Within SevenNet-l3i5 (machine-learned potential), La₄PS₂Se [I4̄m2] is found to have an aggregate shear-wave velocity VS of 2.405 km/s and a Debye temperature ΘD from the average sound velocity of 267.6 K. Within SevenNet-0 (machine-learned potential), BaCa₃Co₂N₂Na₂ [Fmmm] is found to have an aggregate shear-wave velocity VS of 2.525 km/s and a Debye temperature ΘD from the average sound velocity of 301.7 K. Within PET-OMAD-S (machine-learned potential), Pb3Sn3S4TeSe [Cm] is found to have an aggregate shear-wave velocity VS of 1.910 km/s and a Debye temperature ΘD from the average sound velocity of 213.3 K. Ni₂Pd₄Pt₃ [Fmm2] was studied in EAM (force field), where its aggregate shear-wave velocity VS equals 2.069 km/s and its Debye temperature ΘD from the average sound velocity equals 289.1 K. AgAl₅GaSr [P4mm] was studied in PET-OMAD-S (machine-learned potential), where its aggregate shear-wave velocity VS equals 2.735 km/s and its Debye temperature ΘD from the average sound velocity equals 334.4 K. GaY₉Zn₂ [Cmmm] was studied in PET-MAD-S 1.6 (machine-learned potential), where its aggregate shear-wave velocity VS equals 2.364 km/s and its Debye temperature ΘD from the average sound velocity equals 256.9 K. Within PET-OMat-S (machine-learned potential), Ga2Al2Te3Se3 [P1] is found to have an aggregate shear-wave velocity VS of 2.025 km/s and a Debye temperature ΘD from the average sound velocity of 216.3 K. AgAs₈La₄Ni₆Pd [I4̄2m] was studied in MACE-MPA-0 (machine-learned potential), where its aggregate shear-wave velocity VS equals 2.260 km/s and its Debye temperature ΘD from the average sound velocity equals 287.0 K. Fe₂Pd₄S₃Se [Cm] was studied in PET-OMat-S (machine-learned potential), where its aggregate shear-wave velocity VS equals 2.354 km/s and its Debye temperature ΘD from the average sound velocity equals 318.9 K. K4Si2AsP3 [Cm] was studied in DFT-r2SCAN, where its aggregate shear-wave velocity VS equals 2.439 km/s and its Debye temperature ΘD from the average sound velocity equals 267.1 K. Cd₇SeTe₇Zn [Pmm2] was studied in Stillinger-Weber (force field), where its aggregate shear-wave velocity VS equals 1.900 km/s and its Debye temperature ΘD from the average sound velocity equals 198.3 K. Y4Fe4InGa [C2/m] was studied in DFT-r2SCAN, where its aggregate shear-wave velocity VS equals 2.457 km/s and its Debye temperature ΘD from the average sound velocity equals 301.3 K. SeTe₂Zr₃ [R32] was studied in optPBE-vdW, where its aggregate shear-wave velocity VS equals 2.844 km/s and its Debye temperature ΘD from the average sound velocity equals 329.0 K. Hg₄PdZr₃ [I4/mmm] was studied in DFT-PBEsol, where its aggregate shear-wave velocity VS equals 1.623 km/s and its Debye temperature ΘD from the average sound velocity equals 200.9 K. Ge₄LaPd₁₀Sc [C2/m] was studied in PET-MAD-S 1.6 (machine-learned potential), where its aggregate shear-wave velocity VS equals 2.108 km/s and its Debye temperature ΘD from the average sound velocity equals 274.0 K. AgScSeSrTe₂ [Cmc2₁] was studied in PET-OMat-S+D3(BJ) (machine-learned potential), where its aggregate shear-wave velocity VS equals 1.922 km/s and its Debye temperature ΘD from the average sound velocity equals 213.8 K.